First-principles data

When Ag₂P₂Te₃S₃ (Cm) is calculated with GGA-PBE (remark: doubtful: the cell and its end members may not have kept one structure), the energy relative to the composition-weighted average of AgPS₃ and AgPTe₃ in their C2/m forms is 34.62 meV atom⁻¹.